Calculated properties

r²SCAN ΔSCF predicts that an In atom (with a share of the trapped electrons; neighbours O at 2.04, 2.12, 2.16, 2.29 and 2.52 Å; nearest metal In at 2.85 Å; 4.98 Å from the defect) at interstitial H (charge -1; as a hydroxyl; nearest metals Ga at 2.7 Å, In at 2.8 Å, In at 2.8 Å, Zn at 2.9 Å and In at 2.9 Å) in InGaZnO4 with an amorphous structure (remark: not checked against measurements; a learned potential made the glass; it may ionize in a larger cell; metals trap two of the electrons, and in HSE06 such forms are almost never as stable as charge +1; without the cell's charged background, about 0.2 eV higher per unit of positive charge) has an EB(In 3d) − ⟨EB(In 3d, defect-free film)⟩ of -0.70 eV.